Calculations on the (11-20) surface of NbP [P-6m2] (11.6 Å film) with LDA (remark: doubtful: it includes the strain energy of another functional's geometry) yield a surface energy per unit area of 2.67 J m⁻².
With SevenNet-0 (machine-learned potential), we obtain for the (001) face of cubic NaBiF6 [Fm-3m] (13.0 Å thin film) a surface energy per unit area of 0.04 J m⁻².
Calculations on the (111) surface of Au [Fm-3m] (9.4 Å film) with r2SCAN (remark: doubtful: it includes the strain energy of another functional's geometry) yield a surface energy per unit area of 0.85 J m⁻². As measured, Au (Fm-3m) has a mean surface energy of 1.35 J/m².
Calculations on the (11-20) surface of TiSiC2 [R3m] (9.6 Å film) with LAK (remark: doubtful: it includes the strain energy of another functional's geometry) yield a surface energy per unit area of 1.99 J m⁻².
With PET-OMAD-S (machine-learned potential), we obtain for the (001) face of monoclinic NbO2 [C2/m] (12.6 Å thin film) a surface energy per unit area of 0.71 J m⁻².
With rev-vdW-DF2, we obtain for the (100) face of tetragonal NbAs [I41md] (8.6 Å thin film) (remark: doubtful: it includes the strain energy of another functional's geometry) a surface energy per unit area of 2.49 J m⁻².
Calculations on the (11-20) face of rhombohedral Bi (4.6 Å thin film) with r2SCAN (remark: doubtful: it includes the strain energy of another functional's geometry) yield a surface energy per unit area of 0.27 J m⁻². When Bi (phase not stated) is measured, the mean surface energy is 0.5 J/m² (513 K).
With optB88-vdW, we obtain for the (111) face of cubic Pd [Fm-3m] (11.2 Å thin film) (remark: doubtful: it includes the strain energy of another functional's geometry) a surface energy per unit area of 1.52 J m⁻². Measurements on Pd (fcc, Fm-3m) find a mean surface energy of 2.1 J/m².
With PET-OMat-S (machine-learned potential), we obtain for the (110) face of rocksalt InTe (6.7 Å thin film) a surface energy per unit area of 0.28 J m⁻².
Calculations on the (100) surface of α-cristobalite GeO2 [P41212] (5.0 Å film) with PBE yield a surface energy per unit area of 0.45 J m⁻².
With PBEsol, we obtain for the (100) face of orthorhombic ordered Zr0.5Ti0.5Si [Pmn21] (9.2 Å thin film) a surface energy per unit area of 2.08 J m⁻².
With rigid-ion Morse (force field), we obtain for the (010) face of orthorhombic ZrGeO4 [Cmmm] (6.7 Å thin film) a surface energy per unit area of 2.03 J m⁻².
With PBE, we obtain for the (110) face of half-Heusler TiPtGe [F-43m] (6.3 Å thin film) (remark: doubtful: it includes the strain energy of another functional's geometry) a surface energy per unit area of 1.93 J m⁻².
Calculations on the (11-20) face of hexagonal BiPd [P63/mmc] (8.5 Å thin film) with PBEsol yield a surface energy per unit area of 0.84 J m⁻².
With PET-OMat-S (machine-learned potential), we obtain for the (100) face of tetragonal LaCuAl3 [I4mm] (8.6 Å thin film) a surface energy per unit area of 1.20 J m⁻².
Calculations on the (001) face of tetragonal ordered Zr0.2Ti0.8N [I4/m] (6.4 Å thin film) with PBE (remark: doubtful: it includes the strain energy of another functional's geometry) yield a surface energy per unit area of 1.13 J m⁻².
With vdW-DF-C09, we obtain for the (100) face of orthorhombic Ag2NiSn [Pmn21] (6.8 Å thin film) (remark: doubtful: it includes the strain energy of another functional's geometry) a surface energy per unit area of 1.26 J m⁻².
Calculations on the (10-11) face of rhombohedral In [R-3m] (8.6 Å thin film) with r2SCAN yield a surface energy per unit area of 0.33 J m⁻². Measurements on In (phase not stated) find a mean surface energy of 0.674 J/m² (high temperature, printed temperature unit doubtful).
Calculations on the (11-20) surface of ZrWN2 [P-6m2] (3.6 Å film) with PBE (remark: doubtful: it includes the strain energy of another functional's geometry) yield a surface energy per unit area of 1.35 J m⁻².
Calculations on the (111) face of fcc Rh (8.9 Å thin film) with MEAM (force field) yield a surface energy per unit area of 2.60 J m⁻².
Calculations on the (0001) face of β-Si3N4 (7.3 Å thin film) with revPBE+D3 (remark: doubtful: it includes the strain energy of another functional's geometry) yield a surface energy per unit area of 2.94 J m⁻². When Si3N4 (phase not stated) is measured, the mean surface energy is 1.8 J/m² (clean powder).
With PBE, we obtain for the (110) face of CsCl-type CoTi (10.5 Å thin film) a surface energy per unit area of 1.80 J m⁻².
With r2SCAN, we obtain for the (010) face of orthorhombic Ta3CN2 [Amm2] (13.5 Å thin film) a surface energy per unit area of 3.61 J m⁻².
Calculations on the (001) face of cubic SnS2 [Fd-3m] (10.4 Å thin film) with PBEsol yield a surface energy per unit area of 0.39 J m⁻².
With PET-MAD-S 1.6+D3(BJ) (machine-learned potential), we obtain for the (11-20) face of rhombohedral ordered AlAs0.5Sb0.5 [R3m] (14.6 Å thin film) a surface energy per unit area of 0.79 J m⁻².
Calculations on the (001) face of orthorhombic TiAl4 [Immm] (7.0 Å thin film) with PBE yield a surface energy per unit area of 1.33 J m⁻².
Calculations on the (001) face of B1 YN (7.3 Å thin film) with PET-OMat-S (machine-learned potential) yield a surface energy per unit area of 1.02 J m⁻².
With rigid-ion Morse (force field), we obtain for the (001) face of orthorhombic BaGeO3 (12.8 Å thin film) a surface energy per unit area of 0.49 J m⁻².
Calculations on the (100) surface of ScB2N3 [C2/m] (10.6 Å film) with SevenNet-0 (machine-learned potential) yield a surface energy per unit area of 0.46 J m⁻².
With PBE, we obtain for the (11-20) face of trigonal InBP2 [P3m1] (7.3 Å thin film) a surface energy per unit area of 0.00 J m⁻².
Calculations on the (101) face of tetragonal LaMn2Ge2 [I4/mmm] (11.3 Å thin film) with PBE (remark: doubtful: it includes the strain energy of another functional's geometry) yield a surface energy per unit area of 1.42 J m⁻².
With PBEsol, we obtain for the (11-20) surface of InGa4P3As2 [R3m] (4.0 Å film) a surface energy per unit area of 0.58 J m⁻².